Calculated properties

According to Tersoff (force field), ordered Si₀.₅Ge₀.₅ (space group P3m1, trigonal) (-1% strain applied along the [0001] axis) has an energy relative to the unstrained cell of 1.087 meV/atom and a uniaxial stress, positive in tension of -1.633 GPa.

At the PBEsol level, ScInGa2Al2N6 (space group Cm) (+1% biaxial strain in the (100) plane) shows an energy relative to the unstrained cell of 2.089 meV/atom and a mean in-plane stress, positive in tension of 2.846 GPa.

According to PBEsol, FeSi-type RuSi (space group P213) (+3% uniaxial strain along [111], other dimensions held) has an energy relative to the unstrained cell of 13.52 meV/atom and a uniaxial stress, positive in tension of 11.35 GPa.

At the EAM (force field) level, Mo₂W (space group Fmmm, orthorhombic) ((001) biaxial strain, ε = -1.5%) shows an energy relative to the unstrained cell of 11.36 meV/atom and a mean in-plane stress, positive in tension of -7.903 GPa.

According to Tersoff (force field), ordered Ge₀.₂₅Si₀.₇₅ (space group Pmn2₁, orthorhombic) ((001) biaxial strain, ε = -0.75%) has an energy relative to the unstrained cell of 1.101 meV/atom and a mean in-plane stress, positive in tension of -1.132 GPa.

According to PBE, Sn₂InCuP₄ (space group I4̄, tetragonal) (+1.2% strain applied along the [001] axis) has an energy relative to the unstrained cell of 0.677 meV/atom and a uniaxial stress, positive in tension of 0.742 GPa.

At the PBE+D3(BJ) level, cristobalite-type BPO₄ (space group I4̄, tetragonal) ((001) biaxial strain, ε = -3%) shows an energy relative to the unstrained cell of 5.204 meV/atom and a mean in-plane stress, positive in tension of -2.620 GPa.

According to SevenNet-l3i5 (machine-learned potential), GeSiO4 (space group Cmmm) (+2.4% uniaxial strain along [100], other dimensions held) has an energy relative to the unstrained cell of 7.797 meV/atom and a uniaxial stress, positive in tension of 11.46 GPa.

According to revPBE+D3, AlInO₃ (space group Cm, monoclinic) ((001) biaxial strain, ε = -2%) has an energy relative to the unstrained cell of 5.078 meV/atom and a mean in-plane stress, positive in tension of -3.527 GPa.

According to PET-OMat-S (machine-learned potential), Ni2PCl (space group P-4m2) (+1.6% biaxial strain in the (110) plane) has an energy relative to the unstrained cell of 2.623 meV/atom and a mean in-plane stress, positive in tension of 1.659 GPa.

At the PET-OMat-S (machine-learned potential) level, Al₂GaN₃ (space group C222, orthorhombic) ((100) biaxial strain, ε = +3%) shows an energy relative to the unstrained cell of 16.59 meV/atom and a mean in-plane stress, positive in tension of 7.708 GPa.

At the PET-OMat-S (machine-learned potential) level, RuPdGe2 (space group Pmn21) (+1.5% biaxial strain in the (100) plane) shows an energy relative to the unstrained cell of 4.725 meV/atom and a mean in-plane stress, positive in tension of 3.219 GPa.

At the PBE level, Nb₂HfPb₃O₉ (space group Cmmm, orthorhombic) ((001) biaxial strain, ε = -1.2%) (remark: doubtful) shows an energy relative to the unstrained cell of 4.253 meV/atom.

At the PET-OMAD-S (machine-learned potential) level, TaY₂AsO₈ (space group Cm, monoclinic) ((100) biaxial strain, ε = -3%) shows an energy relative to the unstrained cell of 21.05 meV/atom and a mean in-plane stress, positive in tension of -9.409 GPa.

At the rigid-ion Morse (force field) level, ZnSiO₃ (space group Imm2, orthorhombic) (+2% biaxial strain in (010), no Poisson relaxation) shows an energy relative to the unstrained cell of 10.46 meV/atom and a mean in-plane stress, positive in tension of 8.586 GPa.

According to LDA, ordered Mg₀.₅Zn₀.₅Cl₂ (space group C2/m, monoclinic) ((100) biaxial strain, ε = -1.6%) (remark: doubtful: it includes the strain energy of another functional's geometry) has an energy relative to the unstrained cell of -4.472 meV/atom.